DFT results

DFT-HSE06 run on Li2PbO3 [C2/c] finished: electronic contribution to the dielectric constant = 4.36, min. optical phonon freq. (Γ point) = 70 cm-1, frequency of the highest optical mode at the Γ point (LO–TO splitting included) = 710 cm-1
DFT-r2SCAN run on BiCa2I [R-3m, rhombohedral] finished: electronic contribution to the dielectric constant = 6.62
DFT-r2SCAN run on Cs3GaF6 [Fm-3m] finished: electronic contribution to the dielectric constant = 2.24, min. optical phonon freq. (Γ point) = -50 cm-1, frequency of the highest optical mode at the Γ point (LO–TO splitting included) = 537 cm-1
DFT-r2SCAN run on Ca2SbI [R-3m] finished: electronic contribution to the dielectric constant = 6.12
DFT-r2SCAN run on BeZn3Se4 [P-43m, cubic] finished: electronic contribution to the dielectric constant = 6.17
DFT-r2SCAN run on KGaGe [P63/mmc] finished: electronic contribution to the dielectric constant = 16.96
DFT-r2SCAN run on Rb2GeF6 [P-3m1, trigonal] finished: electronic contribution to the dielectric constant = 2.11
DFT-r2SCAN run on cubic K2SiF6 [Fm-3m] finished: electronic contribution to the dielectric constant = 1.86, min. optical phonon freq. (Γ point) = 69 cm-1, frequency of the highest optical mode at the Γ point (LO–TO splitting included) = 807 cm-1